DFT results

B20 CoSi, point defect Li_Co
functional: RPBE
remark: not checked against measurements
lowest principal value of the force dipole tensor (positive when it dilates the crystal): 1.9 eV
P_2, elastic dipole tensor eigenvalue with P_1 ≤ P_2 ≤ P_3 (positive for expansion): 1.9 eV
P_1 (elastic dipole principal values ordered P_1 ≥ P_2 ≥ P_3, positive for dilatation of the crystal): 4.6 eV

dissociation of adsorbed CH2CHC into adsorbed CH2CC and H on Ir(211)
functional: RPBE//rev-vdW-DF2
E_a from the adsorbed reactant: 0.43 eV

substitutional nitrogen impurity (N_O) in an amorphous oxide of Ga and Zn in the atomic ratio 1:5, at an O site originally bonded to Ga at 1.84 Å, Zn at 1.96 Å, Zn at 2.06 Å, Zn at 2.15 Å, Fermi level at the conduction band minimum, against ½N2 and ½O2
functional: DD-PBE0
remark: a learned potential made the glass; not checked against measurements, and a related check on crystals missed; one site in one model
E_form, charge state +1: 6.71 eV
E_form, charge state -1: 2.83 eV

ordered Hf0.5Zr0.5O2 in Pc, H_i–Y_Zr, polar orthorhombic phase, Hf and Zr in alternate (001) planes, charge -2, C1 symmetry, local vibrational mode: the highest of 3
functional: DFT (r2SCAN)
harmonic frequency ω: 1462 1/cm
vibrational wavenumber in the harmonic approximation using a cell with 96 sites and a single k point: 1460 1/cm
wavenumber ν̃ in the harmonic approximation for ²H on the defect's H site: 1047 1/cm

HfAl2O5 in the amorphous state, one H2O molecule, at one cell's lowest site, centred 2.27 Å from the nearest atom of the undisturbed glass, closest contact H to O 1.44 Å, at rest
functional: r2SCAN+rVV10
remark: a learned potential made the glass; for the intact gas, which may also react with the glass
harmonic wavenumber ν̃ of the highest-frequency guest mode in a rigid glass matrix: 3150 1/cm
rigid-host harmonic frequency ω of guest mode 2 (in descending order of frequency): 2620 1/cm
3rd highest harmonic frequency of the guest (host atoms fixed): 1650 1/cm
guest harm. vib. freq. (4th highest, glass fixed): 1090 1/cm
guest harm. vib. freq. (5th highest, glass fixed): 870 1/cm
guest harm. vib. freq. (6th highest, glass fixed): 730 1/cm

a-InGaZnO4 obtained at a quenching rate of 3 K ps⁻¹, O atom (neighbours Ga at 1.80 Å (which has 4 O), Zn at 1.92 Å (4 O), In at 2.09 Å (6 O)), defect-free, quenched sample 2, 1 eV broadening, energy scale calibrated to ZnO's measured peak
functional: r2SCAN with a full core hole
remark: not checked against measurements; a learned potential made the glass
oxygen K-edge photoabsorption cross section at peak 1 of 4: 0.89 Mb
X-ray absorption cross-section σ at the 2nd of 4 O K-edge peaks: 0.86 Mb
O K-edge absorption cross section at the 3rd of 4 peaks: 0.97 Mb
σ_peak (O K-edge, peak 4 of 4): 0.44 Mb

yttrium substituted on the hafnium site at the 180° domain wall on (010) in ferroelectric Pca2_1 Hf0.5Zr0.5O2, with the tetragonal pattern kept and the polar layers in register, cations ordered in planes that alternate along c, at -2% biaxial strain across the polar axis, charge -1, defect at (0, 0, 0) of the non-polar parent's cell, one defect per 53 Å² of wall
functional: PBEsol on r2SCAN+rVV10 geometries
remark: not checked against measurements; the periodic cell distorts the wall's potential step; uncorrected for its images' field, which can attract the wall
abs(ΔE) between the two domains: 0.021 eV

the reaction MoHCp(CO)3* + O* → MoH(cyclo[CCHCHCHCH])(CO)3* + OH* on Mo(110)
functional: rev-vdW-DF2
remark: this method missed its lab check; a much lower path may exist
transition-state energy relative to the separately adsorbed reactants: 3.01 eV

single gas-phase pair of neutral C and Mo atoms, lowest electronic state found, the interaction energy over the bare nuclei's repulsion
functional: scalar-relativistic r2SCAN
remark: not checked against measurements
screening function φ(0.9 Å): 0.0145
screening function φ(1 Å): 0.00864
screening function φ(1.1 Å): 0.00470
screening function φ(1.2 Å): 0.00207
screening function φ(1.3 Å): 0.000308
screening function φ(1.4 Å): -0.000850

α-Al2O3, H_i–Si_Al, charge 0, atom: O with 1 Si at 1.75 Å and 3 Al at 1.91 to 2.05 Å, 1.8 Å from the defect
functional: PBEsol ΔSCF on r2SCAN geometries
remark: such values missed their lab check
O 1s core-electron binding energy shift (ΔCEBE) relative to the pristine lattice: 0.84 eV

cubic AsB in F-43m, point defect Ta_i, charge +1, no free-carrier scattering, 1e20 defects/cm³
functional: r2SCAN + T-matrix and Boltzmann transport
remark: this method missed its lab check on dopants that give free carriers
lattice thermal conductivity κ_L at 300 K with the defect modeled as a massless force-constant perturbation: 78.3 W/m-K

polar orthorhombic (Pca21) ZrO2 with Sc on 12.5% of the cation sites and F on 6.25% of the anion sites, stress-free, one quasi-random Zr28Sc4O60F4 cell
functional: DFT (LDA)
remark: not checked against measurements
Hill average of the bulk modulus, K_H: 217 GPa
Hill shear modulus, G_H: 105 GPa